Calculated properties

formula; space group; theory; remark; enthalpy of mixing ΔH_mix from the P42/mnm end members SiO2 and HfO2 [meV atom⁻¹]
Hf1 O8 Si3; Immm, orthorhombic; PBEsol; doubtful: the cell and its end members may not have kept one structure; 156.5